C15 TaCo2 (space group Fd-3m) | r²SCAN | magnetic moment: 1.04 μB/atom
PbFeO(BO3) (space group Pnma) | r2SCANh (remark: in its own antiferromagnetic order) | magnetic moment: 0.00 μB/atom
Ce6Si4S17 (space group P-1) | BLYP | magnetic moment: 0.04 μB/atom
thorium sesquisulfide (space group Pnma) | OFR2 | magnetic moment: 0.00 μB/atom
CsCl-type HfRh | vdW-DF2 | magnetic moment: 0.00 μB/atom
tantalum trichloride (space group C2/m) | HSE | magnetic moment: 0.00 μB/atom
Mn2ZnAs2 (space group P-3m1) | optB88-vdW (remark: in its own antiferromagnetic order) | magnetic moment: 0.00 μB/atom
Fe2VSn (space group Fm-3m) | rVV10 (remark: in its own antiferromagnetic order) | magnetic moment: 0.00 μB/atom